DFT results

Formula & Symmetry & System & Theory & Remark & Result \\
\hline
ZnCuIrSr & R3m & neutral Cu-on-Zn antisite defect, supercell size: 32 atoms & r2SCAN meta-GGA & - & average displacement of first-nearest-neighbor atoms away from the defect site -0.018 Å; maximum host-atom displacement Δr_max 0.024 Å \\
NbTaN2 & P-62m & (10-10) slab, t_film = 14.6 Å & DFT (PBEsol) & - & work function 4.31 eV \\
Ba3ZrFe2O9 & P-3m1 & Ca substituting for Ba (site 2 of 2), 1 in 9 & r2SCAN meta-GGA & doubtful: the cells may differ in a second way, such as a distortion that only some of them made, so their differences needn't come from the stated change & highest spin magnetic moment among all atomic sites 3.784 Bohr magnetons \\
Ga4In3P6As & Imm2 & Si on the P site (site 3 of 6), on 1 of 12 sublattice sites & DFT-LDA & - & calculated widest DOS gap near the Fermi level EF 0.455 eV; calculated E_LUMO − E_HOMO 0.000 eV \\
RuCeAsO & P4/nmm & - & MACE-MPA-0 (machine-learned potential) & - & formation energy from the elements -1.95 eV atom⁻¹ \\
CrSnInF6 & P3 & 2D form, layer count 1 & vdW-DF & - & highest spin magnetic moment among all atomic sites 2.784 Bohr magnetons \\
In2ZnMg6 & P-62m & neutral Mg vacancy (12-fold site), relative to the pure elements, supercell of 27 atoms & TM & doubtful: it includes the strain energy of another functional's geometry & ΔEf 1.14 eV \\
Zn2Co5Mn & I4/mmm & - & SevenNet-l3i5 (machine-learned potential) & without LO-TO splitting & highest phonon wavenumber at q = 0 (without LO–TO splitting) 230 cm^-1 \\
HfSrSb2 & R-3m & (11-20) slab, t_film = 8.4 Å & r2SCAN meta-GGA & - & mean nearest-neighbour distance 2.928 Å; film thickness measured between the outermost atomic centers 6.882 Å; shortest interatomic contact 2.764 Å \\
SnFe13Ge2 & P4/mmm & - & PET-OMat-S (machine-learned potential) & - & formation energy from the elements -0.02 eV atom⁻¹ \\
V4Ni2Pd & Cmmm & - & DFT-LDA & - & N(E) within ~0.4 eV of EF 1.139 states/eV per atom \\
Ag2ClF2 & Fddd & (001) slab, t_film = 7.1 Å & HSE06 hybrid DFT & doubtful: it includes the strain energy of another functional's geometry & surface formation energy 0.04 J/m2 \\
Al5Ir3Co2 & C2/m & - & OFR2 & - & N(E) within ~0.4 eV of EF 0.416 states/eV per atom \\
Ni3Co & P-6m2 & (11-20) slab, t_film = 4.9 Å & HSEsol & doubtful: the cells may be in different spin or electronic states, so their differences needn't come from the stated change & magnetic moment 1.14 μB/atom \\
AlBN2 & Pc & (010) slab, t_film = 16.9 Å & HSE06 hybrid DFT & - & calculated energy gap 4.04 eV \\
AlGaFe & I4mm & - & SevenNet-l3i5 (machine-learned potential) & - & G_VRH 56.98 GPa; Young's modulus (Voigt–Reuss–Hill average) 150.7 GPa; elastic tensor component C11 154.7 GPa; elastic tensor component C12 113.6 GPa; elastic tensor component C13 126.5 GPa; elastic tensor component C33 299.6 GPa \\